Calculated properties

With G0W0@r2SCAN, we obtain for rock-salt CaO in Fm-3m a computed min. direct gap (G0W0, incl. SOC) of 6.90 eV and a computed offset of the smallest direct gap above the band gap in G0W0 with SOC of 0.45 eV.
With G0W0@r2SCAN (with r2SCAN's spin-orbit coupling added), we obtain for ZrGe2O6 in P-31m a computed min. direct gap (G0W0, incl. SOC) of 6.11 eV and a computed offset of the smallest direct gap above the band gap in G0W0 with SOC of 0.23 eV.
Calculations on BaBi2O6 in P-31m with G0W0@r2SCAN (with r2SCAN's spin-orbit coupling added) yield a computed min. direct gap (G0W0, incl. SOC) of 3.29 eV and a computed offset of the smallest direct gap above the band gap in G0W0 with SOC of 0.05 eV.
With G0W0@r2SCAN (with r2SCAN's spin-orbit coupling added), we obtain for BaZr(BO₃)₂ in R3̄c a computed min. direct gap (G0W0, incl. SOC) of 7.27 eV and a computed offset of the smallest direct gap above the band gap in G0W0 with SOC of 0.00 eV.
Calculations on As₂S₅ in Fdd2 with G0W0@r2SCAN (with r2SCAN's spin-orbit coupling added) yield a computed min. direct gap (G0W0, incl. SOC) of 3.58 eV and a computed offset of the smallest direct gap above the band gap in G0W0 with SOC of 0.12 eV.
With G0W0@r2SCAN (with r2SCAN's spin-orbit coupling added), we obtain for CuAu-I ordered InGaAs₂ in P4̄m2 a computed min. direct gap (G0W0, incl. SOC) of 0.60 eV and a computed offset of the smallest direct gap above the band gap in G0W0 with SOC of 0.00 eV.
Calculations on TiSiO₄ in F4̄3m with G0W0@r2SCAN yield a computed min. direct gap (G0W0, incl. SOC) of 7.67 eV and a computed offset of the smallest direct gap above the band gap in G0W0 with SOC of 0.26 eV.
With G0W0@r2SCAN (with r2SCAN's spin-orbit coupling added), we obtain for Y₃Ga₅O₁₂ in Ia3̄d a computed min. direct gap (G0W0, incl. SOC) of 6.03 eV and a computed offset of the smallest direct gap above the band gap in G0W0 with SOC of 0.00 eV.
With G0W0@r2SCAN (with r2SCAN's spin-orbit coupling added), we obtain for Ba₄SnS₅ in Cm a computed min. direct gap (G0W0, incl. SOC) of 2.88 eV and a computed offset of the smallest direct gap above the band gap in G0W0 with SOC of 0.44 eV.
Calculations on Ga4Al2O9 in P-1 with G0W0@r2SCAN (with r2SCAN's spin-orbit coupling added) yield a computed min. direct gap (G0W0, incl. SOC) of 5.82 eV and a computed offset of the smallest direct gap above the band gap in G0W0 with SOC of 0.05 eV.
With G0W0@r2SCAN (with r2SCAN's spin-orbit coupling added), we obtain for KCdGeAs2 in P-1 a computed min. direct gap (G0W0, incl. SOC) of 1.57 eV and a computed offset of the smallest direct gap above the band gap in G0W0 with SOC of 0.11 eV.
With G0W0@r2SCAN (with r2SCAN's spin-orbit coupling added), we obtain for Bi₂TiO₅ in Cmc2₁ a computed min. direct gap (G0W0, incl. SOC) of 4.03 eV and a computed offset of the smallest direct gap above the band gap in G0W0 with SOC of 0.02 eV.